When Bi4AsTe2Se2Br (space group Cm) is calculated with PBEsol+D3(BJ), the formation energy referenced to the C2/m phases of Bi4AsTe4Br and Bi4AsSe4Br is 3.398 meV per atom.